Compound, Symmetry, System, Theory, Calculated band gap [eV]
Ca3NSb, Pm-3m, on the lattice of Ca3NBi, PBEsol, 0.36
Co3NiAl4, Im-3m, -, revTPSS, 0.00